Computed values

| Crystal | Space group | System | Theory | Remark | Valence band maximum below the vacuum level [eV] |
|---|---|---|---|---|---|
| rhombohedral H1 Nb1 Po2 | R3m | 2D sheet, 1 layer | r2SCAN+rVV10+SOC | - | 4.4 |
| orthorhombic GdF3 (gadolinium trifluoride) | Pnma | (0 1 0)-oriented surface, 3.5 Å film | HSE06 | - | 10.7 |
| HgGaTeI | P3m1 | sheet, 3 layers | r2SCAN+D3(BJ) | doubtful | 4.2 |
| S1 Se3 Sn3 | - | neutral antisite selenium on the tin sublattice (Se_{Sn}) (next to 2 S and 2 Se) in a sheet, 28-atom cell | PBEsol | doubtful | 5.0 |